First-principles data

Within DFT (LDA), a (110) slab of cubic CaScZnGa [F4̄3m] (9.7 Å film) is found to have a DOS near EF (about ±0.2 eV) of 0.752 states/eV per atom.
A (100) slab of ThSi2-type uranium disilicide (7.7 Å film) was studied in DFT-PBEsol, where its DOS near EF (about ±0.2 eV) equals 2.403 states/eV per atom.
Within vdW-DF-cx, cubic ZrMoZn₄ [F4̄3m] (remark: doubtful: the average over energy may be far from the value at the Fermi level itself, and can even change the other way) is found to have a DOS near EF (about ±0.4 eV) of 0.655 states/eV per atom.
A (110) slab of cubic TaRhCoZn [F4̄3m] (8.5 Å film) was studied in optPBE-vdW, where its E_vac − EF equals 4.73 eV.
A neutral Sb-on-Zn antisite in Ca3Au2Zn2Sb4 [P-3m1] (44-atom cell) was studied in r²SCAN+D3(BJ), where its DOS near EF (about ±0.4 eV) equals 0.142 states/eV per atom.
A (110) slab of cubic TiTaNbIr [F4̄3m] (6.7 Å film) was studied in DFT-r2SCAN, where its DOS near EF (about ±0.2 eV) equals 1.051 states/eV per atom.
A (100) slab of orthorhombic Sc₃Pt₂Al [Immm] (5.3 Å film) was studied in DFT-HSE06 (remark: doubtful: it includes the strain energy of another functional's geometry), where its surface energy equals 1.50 J/m^2.
Within DFT-HSE06, In at the Ge position in trigonal Ti₅Ge₃ [P3̄1m] (1 in 18) is found to have a DOS near EF (about ±0.4 eV) of 0.432 states/eV per atom.
A neutral Ir vacancy (next to 12 Ir) in Ir7Rh [Fm-3m] (32-atom cell) was studied in mBEEF, where its DOS near EF (about ±0.4 eV) equals 0.980 states/eV per atom.
Within DFT-r2SCAN, a (112̄0) slab of Rh₂CoAl (about 8 Å thick) (remark: doubtful) is found to have an E_vac − EF of 4.43 eV.
Zn at the Mg position in tetragonal Mg₂HfPd₉ [P4/mmm] (1 in 4) was studied in r²SCAN+SOC, where its DOS near EF (about ±0.4 eV) equals 0.737 states/eV per atom.
Zr4Ta3Nb4VN4 [I4mm] was studied in DFT-r2SCAN, where its formation energy from the elements equals -0.95 eV per atom.